First-principles data

Compound; Case; Functional; Remark; Isotropic component of the aluminum-27 hyperfine interaction [MHz]; ²⁷Al dipolar hyperfine coupling b (A∥ = a_iso + 2b) [MHz]
aluminum nitride (AlN); W at the Al position, charge +1, spin 1, about C3v symmetry, nucleus: Al with 4 N at 1.87 to 1.90 Å, 3.19 Å from the atom with the most spin, mean of 6 alike; PBEsol on HSE06 geometries; the isotropic part lacks core polarization; 11.3; 0.99